Computed values

Formula	Symmetry	System	Functional	Remark	Result
Ru2CoCuAl2(100) surface	Cmmm	film 6.2 angstroms in thickness	PBE	-	surface energy per unit area 2.15 J/m^2
AuAg	R-3m	Cd_Au defect, dopant: Cd, 12.5%	PBE	-	N(E) within ~0.4 eV of EF 0.301 states/eV per atom
Ba2BiSb2(001) surface	Immm	film 5.0 angstroms in thickness	PBEsol	-	surface energy per unit area 0.73 J/m^2
Co2SbAsSe2	P2_1	-	PET-OMat-S (machine-learned potential)	-	formation enthalpy -0.31 eV atom⁻¹
La2TaNbO8	P2	Y_La defect (site 1 of 2), 1/4 substitution	PBEsol	-	calculated largest spacing between adjacent energy levels near the Fermi level 3.501 eV; calculated HOMO-LUMO gap 3.501 eV
ordered Hf0.75Zr0.25N	P4/mmm	-	PBE	-	N(E) within ~0.4 eV of EF 0.318 states/eV per atom
Cs2SnF6	P-3m1	-	PET-MAD-S 1.6 (machine-learned potential)	-	formation enthalpy -3.03 eV atom⁻¹
rock-salt HfN	Fm-3m	-	LDA	-	N(E) within ~0.4 eV of EF 0.289 states/eV per atom
NbSeSBr2	P-1	2D sheet, number of layers: 2	PBE+D3(BJ)	-	VBM depth below vacuum 5.16 eV
HoBi	Fm-3m	(001) surface, 6.3 Å film	r2SCAN	doubtful: the cells may be in different spin or electronic states, so their differences needn't come from the stated change	net spin moment 1.88 μB per atom
karrooite (MgTi2O5)	Cmcm	(001) facet, film 15.2 angstroms in thickness	RPBE	-	VBM depth below vacuum 6.00 eV
MgCd2ZnS4	P3m1	Ga_Zn defect, 1/4 substitution	PBEsol	doubtful: the moment doesn't fit the electron count, so bands are partly filled on this k-mesh	total spin moment per cell 0.668 μ_B; maximum site-projected spin moment 0.176 μ_B
ZrNb2CN2	I4/mmm	(001) surface, 13.3 Å film	PBEsol	-	N(E) within ~0.2 eV of EF 0.371 states/eV per atom
Mo2ReS3Se3	Cm	2D sheet, 1L nanosheet	PBE+D3(BJ)	-	cleaving energy 0.58 J/m^2
ordered Si0.5Sn0.5(110) surface	F-43m	slab thickness 10.7 Å, H-passivated	LDA	doubtful: the pseudopotential, basis or grid may have caused an error	excess energy per unit surface area vs. the bulk and free H2 molecules 0.141 J/m^2
TiSi(010) surface	Cmmm	film 8.4 angstroms in thickness	PBE	-	N(E) within ~0.2 eV of EF 0.867 states/eV per atom
CuPt-ordered InGaP2	R3m	(11-20) surface, 4.0 Å film	PBE+D3(BJ)	-	VBM depth below vacuum 5.43 eV
SnSi5C6	P3m1	Al_Sn defect, 1/4 substitution	PBEsol	doubtful	energy of substitution -2.19 eV
C11b Cr2Al	I4/mmm	(110) surface, 10.3 Å film	PBEsol	doubtful	mean nearest-neighbour distance 2.358 Å; extent of the slab's atomic coordinates along the surface normal 8.697 Å; shortest interatomic distance 2.213 Å
TaWMo2Si8	Pmmm	V_Si^{0} defect (next to 4 Mo, 5 Si and 1 Ta), 24-site supercell, all Δμ = 0 relative to the elemental phases	AM05	doubtful: it includes the strain energy of another functional's geometry	ΔEf 3.48 eV
Li2NbBiO6	R-3	-	PBE	-	static k value 45.2
CsBe2BO3F2	R32	Be_i^{0} defect, supercell of 36 atoms	HSE06@PBE	-	calculated HOMO-LUMO gap 3.724 eV
delta′-NbN	P63/mmc	(10-10) surface, 7.7 Å film	MACE-MPA-0 (machine-learned potential)	-	surface energy per unit area 1.74 J/m^2
HfTiN(100) surface	Pmn2_1	film 6.3 angstroms in thickness	PBE+rVV10L	-	calculated VBM–CBM gap 0.00 eV